Calculated properties

Calculations on the gas-phase dissociation InMe2(PH3) → InMe2 + PH3 with CCSD(T)//ωB97X-D3(BJ) (remark: not checked against measurements) yield a bond dissociation energy (BDE) at 0 K of 0.23 eV.
Calculations on the reaction Rh(acac)(cod)* + O* → Rh(acac)* + cyclo[CH(O)CH2CH2CHCHCH2CH2CH]* on Rh(111) (acac: acetylacetonate, cod: 1,5-cyclooctadiene) with harmonic transition-state theory on rev-vdW-DF2 (remark: this method missed its lab check on barriers; the path may rise further; only an estimate, as no saddle converged) yield a base-10 logarithm of the per-site forward rate constant in s⁻¹ at 200 °C and unit coverages of -12.0, a base-10 logarithm of the per-site forward rate constant in s⁻¹ at 300 °C and unit coverages of -7.5, a base-10 logarithm of the per-site forward rate constant in s⁻¹ at 400 °C and unit coverages of -4.3 and a log10 of the reverse rate coefficient in s⁻¹ per surface site at 300 °C, for unit coverages of the reacting species of 3.3.
Calculations on an O atom (bonded to 3 Ga; 3.01 Å from the defect) at interstitial H (charge +1; as a hydroxyl; nearest metals Zn at 2.3 Å, Ga at 2.4 Å, Zn at 2.6 Å, Zn at 2.8 Å and Ga at 3.1 Å) in a-GaZnO (Ga:Zn = 2:1) with DFT-r2SCAN (remark: such values missed their lab check; a learned potential made the glass) yield a C_Q (e²qQ/h) of ¹⁷O of 4.91 MHz and an EFG tensor asymmetry of 0.42.
With LDA on r²SCAN+rVV10 geometries, we obtain for substitutional nitrogen at the O site in the 180° polarization domain wall lying on (110) in Pca2_1 HfO2 (with the tetragonal pattern reversed and the polar layers in register, charge -1, defect at (0.25, 0.75, 0.25) of the non-polar parent's cell, 3-fold O site, one defect per 73 Å² of wall, wall moving with oxygen crossing the cation plane) (remark: not checked against measurements; depends on the cell's width; uncorrected for its images' field, which can attract the wall) a domain-wall step barrier through the defect, easier direction of 0.242 eV, a ΔE‡ of the domain-wall step through the defect, harder direction of 0.304 eV, an overall activation energy for the domain wall to cross the defect, easier direction of 0.332 eV and a ΔE_barrier for the DW to pass the defect, overall, harder direction of 0.332 eV.
Calculations on dissociation of adsorbed SiF2I into adsorbed SiF2 and an adsorbed I atom on Si-terminated PtSi(011) (axes b < a < c) with RPBE//rev-vdW-DF2 yield an activation energy (Ea) relative to the adsorbed reactant state of 0.40 eV.
With harmonic transition-state theory on r²SCAN+rVV10//rev-vdW-DF2, we obtain for the reaction between surface-bound Al(CH3) and H that leaves Al and CH4 adsorbed on the (111) plane of molybdenum (remark: the same calculation in rev-vdW-DF2 missed its lab check on barriers) a base-10 logarithm of the per-site forward rate constant in s⁻¹ at 200 °C and unit coverages of 3.1, a base-10 logarithm of the per-site forward rate constant in s⁻¹ at 300 °C and unit coverages of 4.9, a base-10 logarithm of the per-site forward rate constant in s⁻¹ at 400 °C and unit coverages of 6.1 and a log10 of the reverse rate coefficient in s⁻¹ per surface site at 300 °C, for unit coverages of the reacting species of 6.1.
Calculations on In_{Zn} in zincblende zinc selenide with HSE06 + a hydrogenic model with r²SCAN's band mass (remark: the host's gap may be too narrow; this method missed its lab check) yield a charge-state transition level (1+/0) referenced to the VBM of 2.40 eV and a charge-state transition level (1+/0) under the CBM of 0.02 eV. In experiments on ZnSe (F-43m), the defect level below the conduction band is 28.9 meV, or 0.0289 eV (for In, donor, Zn site) and the defect level below the conduction band is 28.9 meV (for In, donor).
Calculations on interstitial hydrogen diffusion in ruthenium dioxide (RuO2) (space group #136) with DFT-r2SCAN (remark: not checked against measurements; run without spin, though r2SCAN would give the crystal moments) yield a 3D migration energy barrier Em without zero-point correction of 1.29 eV and a ZPE-corrected migration barrier for 3D diffusion of 1.23 eV.
With B2GP-PLYP-D3(BJ)//ωB97X-D3(BJ), we obtain for the dissociation of an isolated CH2FCl molecule into CH2Cl and F⁻ upon capture of a free electron (remark: not checked against measurements) a thermodynamic threshold energy at 0 K of 1.24 eV.
With DFT-HSE06, we obtain for a Si dangling bond (backed by one Ge, one O and one Si) with added H near the interface of HfO2/SiO2 on Si0.5Ge0.5(001) strained to Si (0.6 Å into the Si0.5Ge0.5 from interface 1, the upper (001) face of Si0.5Ge0.5 against SiO2) (remark: one site in one model; a lower structure may be missing; this method missed its lab check) a binding energy (positive if bound) relative to interstitial H 6.7 Å into the Si0.5Ge0.5 (Fermi level at mid-gap of Si0.5Ge0.5) of 2.65 eV and a binding energy (positive if bound) relative to interstitial H 6.7 Å into the Si0.5Ge0.5 (Fermi level at the CBM of Si0.5Ge0.5) of 2.28 eV.
With r²SCAN+rVV10, we obtain for the etch step (*Si)3Si• + BCl3(g) → (*Si)3SiCl + BCl2(g) (the dangling bond taking Cl from BCl3) on Si(111), with one H on each top Si atom (1.15 nm² cell) (remark: a state is metallic, and so sensitive to the k-mesh) a zero-point contribution to the activation barrier measured from the adsorbed reactant of -0.03 eV and a change in zero-point energy upon adsorption, before reaction of 0 eV.
Calculations on a free-standing (010) film of 6 cation layers cut from polar orthorhombic (Pca21) Hf0.5Zr0.5O2 (polar axis c, Hf and Zr in alternate planes, with 2 HF taken up on each face per 27 Å² cell) with one-shot HSE06 on r²SCAN+rVV10 orbitals and geometries (remark: not checked against measurements; sensitive to the arrangement of H; the k-mesh can miss a band edge) yield an average bulk-based EA of the two surfaces of 2.89 eV.
With DFT-r2SCAN, we obtain for an In atom (with a share of the trapped electrons; neighbours O at 2.14 and 2.43 Å; nearest metal Ga at 3.01 Å; 2.57 Å from the defect) at interstitial H (charge -1; as a hydroxyl; nearest metals Ga at 2.4 Å, Ga at 2.4 Å, In at 2.6 Å, In at 2.6 Å and Ga at 3.0 Å) in amorphous oxide with a metal composition of In:Ga:Zn = 1:3:2 (remark: such values missed their lab check, which had only other elements; a learned potential made the glass; it may ionize in a larger cell; metals trap two of the electrons, and in HSE06 such forms are almost never as stable as charge +1) a ¹¹⁵In nuclear quadrupole coupling constant (C_Q) of -350 MHz and an EFG tensor asymmetry of 0.64.
With a collision-limit estimate on ωB97M(2)//PBE0-D3(BJ), we obtain for the gas-phase reaction Cu(hfac)2(NMe3) → Cu(hfac)2 + NMe3 (hfac: hexafluoroacetylacetonato) (remark: not checked against measurements) a log10 of the upper-bound first-order rate constant (s⁻¹) in the high-pressure limit at 200 °C of 9.0, a log10 of the upper-bound first-order rate constant (s⁻¹) in the high-pressure limit at 300 °C of 10.6 and a log10 of the upper-bound first-order rate constant (s⁻¹) in the high-pressure limit at 400 °C of 11.7.
Calculations on the H + Ag system (two neutral atoms in free space) (stationary H atom bombarded by Ag at the stated lab energy, classical treatment, repulsive wall only, lowest state found) with scalar-relativistic r²SCAN (remark: not checked against measurements) yield a nuclear stopping cross section per target atom at a projectile energy of 10801 eV of 203 eV Å², a nuclear stopping cross section per target atom at a projectile energy of 32404 eV of 304 eV Å², a nuclear stopping cross section per target atom at a projectile energy of 108012 eV of 372 eV Å² and a nuclear stopping cross section per target atom at a projectile energy of 324036 eV of 357 eV Å².
With r²SCAN+rVV10//PBE0-D3(BJ), we obtain for the gas-phase reaction CH3C(CH3)O → CH3C(CH2)O + H (remark: not checked against measurements) a ΔHr(T = 298 K) of 380.4 kJ mol⁻¹.